Calculated properties

With SevenNet-l3i5 (machine-learned potential), we obtain for Al<sub>3</sub>As<sub>2</sub>P (No. 36) a modulus of rigidity (Hill average) of 34.09 GPa, a Young's modulus (Voigt–Reuss–Hill average) of 88.59 GPa, a maximum zone-centre vibrational frequency of the computational cell of 406.5 cm⁻¹ and an excess enthalpy over a mechanical mixture of P63mc AlP and P63mc AlAs of -1.877 meV per atom. With PET-OMat-S (machine-learned potential), we obtain for a neutral vacant nitrogen site (Va<sub>N</sub>) (next to 2 Hf and 4 Ti) in Ti<sub>2</sub>ZrHfN<sub>4</sub> (No. 47) (supercell size: 32 atoms, reference: pure elements) an E<sub>f</sub> of 2.91 eV. With GGA-PBE, we obtain for the (010) AlGa<sub>2</sub>P<sub>2</sub>As surface (No. 44) (7.8 Å thick) (remark: doubtful: it includes the strain energy of another functional's geometry) a surface energy of 0.72 J m⁻². Calculations on the (11-20) NiAs-type SnIr surface (4.0 Å thick) with GGA-PBEsol (remark: doubtful) yield a DOS near E<sub>F</sub> (about ±0.2 eV) of 0.987 states/eV per atom. Calculations on Ni<sub>2</sub>Pd<sub>4</sub>PtCo (No. 160) with GGA-PBEsol yield a DOS near E<sub>F</sub> (about ±0.4 eV) of 1.361 states/eV per atom, a spin polarization near the Fermi level of -45.83 % and a maximum local spin moment of 1.996 μ_B. Calculations on the (11-20) surface of PbCdTe2 (R-3m) (8.8 Å film) with GGA-PBEsol yield a surface energy of 0.29 J m⁻². With HSE, we obtain for a sheet of WSeS (remark: doubtful) an E<sub>vac</sub> − E<sub>VBM</sub> of 5.44 eV. In experiments on Ti (phase not stated), the mean surface energy is 1.69 J/m² (at the melting point). Calculations on the (110) Ti surface (No. 225) (18.6 Å thick) with r²SCAN (remark: doubtful: it includes the strain energy of another functional's geometry) yield a surface energy of 1.99 J m⁻².